Calculated properties

HSE06 gives Bi16O25 (I-42m) a calculated SOC-corrected band gap of 0.56 eV.